{"compound": "GaBP₂", "space_group": "P3m1", "method": "PBE0", "calculated maximum gap around the Fermi energy [eV]": 1.674, "calculated energy gap between occupied and unoccupied states [eV]": 1.674}
{"compound": "Ge9Si5", "space_group": "Cm", "system": "neutral Ge vacancy (site 1 of 9), 42-atom cell, Si-rich", "method": "HSE06", "remark": "doubtful: it includes the strain energy of another functional's geometry", "energy of formation [eV]": 3.44}
{"compound": "In₃NAsSb", "space_group": "Imm2", "system": "aluminum replacing indium (site 1 of 3), 1/15 substitution", "method": "HSE06", "energy of substitution [eV]": -1.05}
{"compound": "Al₂Ga₄AsSb₅", "space_group": "P1", "system": "neutral antimony-on-aluminum antisite defect (site 2 of 2), cell size N_atoms = 36", "method": "HSE06", "calculated maximum gap around the Fermi energy [eV]": 0.397, "calculated energy gap between occupied and unoccupied states [eV]": 0.371}
{"compound": "TiIrZnGa", "space_group": "F-43m", "system": "(110) surface, 12.9 Å film", "method": "MS-PBEl", "vacuum work function [eV]": 4.39}
{"compound": "Sc3Ru2Co", "space_group": "P4/mmm", "method": "r²SCAN+rVV10", "calculated energy gap [eV]": 0.00}
{"compound": "Ga2Al4N5As", "space_group": "Cm", "system": "C substituting for N (site 2 of 5), 1 in 10", "method": "r²SCAN+D3(BJ)", "energy of substitution [eV]": 2.33}
{"compound": "GaSc₃O (101̄0)", "space_group": "P6₃/mmc", "system": "10.5 Å thick film", "method": "HSE06", "calculated energy gap [eV]": 0.00}
{"compound": "Sn₃GeS₄Se₄", "space_group": "P222", "method": "r²SCAN+D3(BJ)", "calculated density [g cm⁻³]": 3.993, "average nearest-neighbor distance ⟨dNN⟩ [Å]": 2.410, "unit cell dimension a [Å]": 6.249, "length of lattice vector b [Å]": 6.428, "cell parameter along the c axis [Å]": 9.039, "average distance from Sn to its 4 nearest neighbors [Å]": 2.460}
{"compound": "Ba₂H₃I (112̄0)", "space_group": "P3̄m1", "system": "6.7 Å thick film", "method": "WC", "calculated direct band gap [eV]": 2.683}
{"compound": "In₈Cd", "space_group": "I4/mmm", "method": "OFR2", "mean density of states in a window of roughly ±0.4 eV centred on EF [states/eV per atom]": 0.428}
{"compound": "Al₃Zn₃Ta₂", "space_group": "Pmmm", "method": "HISS", "mean density of states in a window of roughly ±0.4 eV centred on EF [states/eV per atom]": 0.229}
{"compound": "Cr₆N₂AsP", "space_group": "I4̄2m", "method": "HSE06", "magnetization M [Bohr magnetons per atom]": 0.75}
{"compound": "Ga₂In₂PAs₃", "space_group": "C2", "system": "neutral arsenic monovacancy (site 1 of 2), 32-atom host supercell, chemical potentials taken from the elemental phases", "method": "HSE06", "remark": "doubtful: it includes the strain energy of another functional's geometry", "energy of formation [eV]": 3.09}
{"compound": "Pt₅Co₃", "space_group": "P4/mmm", "method": "PBEsol", "heat of formation [eV per atom]": -0.08}
{"compound": "V4W3Cr", "space_group": "P4/mmm", "system": "(110) surface, 10.7 Å film", "method": "WC", "mean density of states in a window of roughly ±0.2 eV centred on EF [states/eV per atom]": 0.929}
{"compound": "Ga₈Cu₃Ge₄", "space_group": "C2", "method": "r²SCAN+rVV10", "mean density of states in a window of roughly ±0.4 eV centred on EF [states/eV per atom]": 0.270, "energy of mixing ΔE_mix (reference states: CuGe₄ and CuGa₄, both in space group P3121) [meV atom⁻¹]": -44.87}
{"compound": "ThSi2-type yttrium disilicide (110)", "space_group": "I4₁/amd", "system": "5.5 Å thick film", "method": "HSE06", "mean density of states in a window of roughly ±0.2 eV centred on EF [states/eV per atom]": 0.333}
{"compound": "Pt₂Mo (110)", "space_group": "Immm", "system": "6.8 Å thick film", "method": "EAM (force field)", "surface energy σ [J/m2]": 2.05}
{"compound": "Zn₃Ni₄Mn₂", "space_group": "C2/m", "method": "PBEsol", "remark": "without LO-TO splitting", "highest Γ-point phonon frequency [1/cm]": 261}
{"compound": "SrAsH (110)", "space_group": "P2₁/m", "system": "9.5 Å thick film", "method": "HISS", "remark": "doubtful: it includes the strain energy of another functional's geometry", "surface energy σ [J/m2]": 0.34}
{"compound": "NiCoFe₂", "space_group": "R3m", "method": "r²SCAN+rVV10", "magnetization M [Bohr magnetons per atom]": 2.03}
{"compound": "MgHf2Ir3", "space_group": "P4/mmm", "system": "(110) surface, 6.7 Å film", "method": "MACE-MPA-0 (machine-learned potential)", "surface energy σ [J/m2]": 1.54}
{"compound": "VPd6Au2", "space_group": "C2/m", "method": "PBEsol", "average volume per atom [Å3/atom]": 14.8}
{"compound": "CaSrTe₄", "space_group": "P4/nbm", "system": "neutral calcium-on-tellurium antisite defect, 24-atom host supercell, chemical potentials taken from the elemental phases", "method": "r2SCAN", "energy of formation [eV]": -0.71}
{"compound": "Li2ClBr", "space_group": "P-4m2", "system": "neutral Br vacancy, 32-atom cell", "method": "revTPSS", "calculated maximum gap around the Fermi energy [eV]": 3.437, "calculated energy gap between occupied and unoccupied states [eV]": 1.022}
{"compound": "In₅PtY₃", "space_group": "P31m", "system": "zinc replacing indium (9-fold site), 1/15 substitution", "method": "r²SCAN+rVV10", "energy of substitution [eV]": 0.18}
{"compound": "IrV₂WO₈", "space_group": "Imm2", "system": "neutral vanadium monovacancy (site 1 of 2), cell size N_atoms = 36", "method": "r2SCAN", "mean density of states in a window of roughly ±0.4 eV centred on EF [states/eV per atom]": 0.260, "DOS spin polarization near EF [%]": 70.33, "total spin magnetic moment of the cell [μ_B]": 4, "highest spin moment of any atom [μ_B]": 1.034}
{"compound": "Ga₃NiFe₈", "space_group": "P1", "system": "small pair separation", "method": "HSE06", "mean density of states in a window of roughly ±0.4 eV centred on EF [states/eV per atom]": 0.310, "DOS spin polarization near EF [%]": -27.10, "total spin magnetic moment of the cell [μ_B]": 46.33, "highest spin moment of any atom [μ_B]": 3.098}
{"compound": "K2AgAuTe2", "space_group": "P-6m2", "method": "WC", "mean density of states in a window of roughly ±0.2 eV centred on EF [states/eV per atom]": 0.032}
{"compound": "SnPdAg₂", "space_group": "P6̄m2", "system": "lithium replacing palladium, 1/9 substitution", "method": "vdW-DF2", "remark": "doubtful: it includes the strain energy of another functional's geometry", "energy of substitution [eV]": -1.15}
{"compound": "RuCrNb₂N₂", "space_group": "P4mm", "system": "neutral ruthenium-on-chromium antisite defect, cell size N_atoms = 24", "method": "PBEsol", "mean density of states in a window of roughly ±0.4 eV centred on EF [states/eV per atom]": 0.698}